| Formula | Space group | System | Functional | Remark | Result |
|---|---|---|---|---|---|
| BiCu3S3 | P212121 | Cr on Cu's site, site 4a at 0.06 0.17 0.6 | DD-RSH-CAM | - | (0/+) level relative to the valence band maximum 1.44 eV; (0/+) level's depth below the conduction band minimum 0.60 eV; (-/0) level relative to the valence band maximum 1.81 eV; (-/0) level's depth below the conduction band minimum 0.24 eV |
| KCuZrSe3 | Cmcm | Sm on Cu's site | HSE06 | further charges may be stable; 4f levels left out | (+/2+) level relative to the valence band maximum 1.00 eV; (+/2+) level's depth below the conduction band minimum 0.02 eV |
| 2H-WTe2 | P63/mmc | V on W's site | HSE06 | - | (-/0) level relative to the valence band maximum 0.40 eV; (-/0) level's depth below the conduction band minimum 0.84 eV |
| Ba₂GaNbO₆ | Fm3̄m | V_{Nb} | HSE06 | - | (2+/3+) level relative to the valence band maximum 1.34 eV; (2+/3+) level's depth below the conduction band minimum 3.47 eV |
| Al₂(CN₂)₃ | R3̄c | Al_{N} | r2SCAN with HSE06 band edges | further charges may be stable | (2-/0) level relative to the valence band maximum 3.26 eV; (2-/0) level's depth below the conduction band minimum 0.92 eV |
| CuIn₂PS₂ | I4̄m2 | P_{S} | HSE06 | further charges may be stable | (-/0) level relative to the valence band maximum 0.61 eV; (-/0) level's depth below the conduction band minimum 0.36 eV |
| Cd2Sn2SbP3 | C2 | Cd vacancy | DD-RSH-CAM | further charges may be stable | (2-/0) level relative to the valence band maximum 0.62 eV; (2-/0) level's depth below the conduction band minimum 0.17 eV |
| CaMgSi (calcium magnesium silicide) | Pnma | Hᵢ | HSE06 | further charges may be stable | (-/+) level relative to the valence band maximum 0.03 eV; (-/+) level's depth below the conduction band minimum 0.27 eV |
| LaTa₃O₉ | C2/m | W_{Ta}, 4i position, fractional coordinates 0.25, 0, 0.73 | r2SCAN with HSE06 band edges | further charges may be stable | (0/+) level relative to the valence band maximum 3.21 eV; (0/+) level's depth below the conduction band minimum 0.58 eV |
| pyrite platinum pernitride | - | Hᵢ | HSE06 | - | (0/+) level relative to the valence band maximum 1.18 eV; (0/+) level's depth below the conduction band minimum 1.27 eV; (-/0) level relative to the valence band maximum 1.98 eV; (-/0) level's depth below the conduction band minimum 0.47 eV |
| hexagonal antiperovskite Ba₃SbN | - | La_{Ba} | r2SCAN+rVV10 with HSE06 band edges | further charges may be stable | (0/+) level relative to the valence band maximum 1.43 eV |
| In₃AlAs₄ | P4̄3m | V_{As} | HSE06 | further charges may be stable | (+/3+) level relative to the valence band maximum 0.09 eV; (+/3+) level's depth below the conduction band minimum 0.94 eV; (-/+) level relative to the valence band maximum 0.91 eV; (-/+) level's depth below the conduction band minimum 0.12 eV |